Within r²SCAN, Zr3Rh2IrAl3 in No. 189 is found to have a plasma energy of 3.61 eV, a root-mean-square Fermi velocity of 3.72 ×10⁵ m/s, an electrical resistivity times electron MFP of 15.3 ×10⁻¹⁶ Ω m², a minimum plasma energy ħω_p of 2.75 eV, a maximum plasma frequency of 4.90 eV and a resistivity–mean free path product along the best axis of 9.17 ×10⁻¹⁶ Ω m².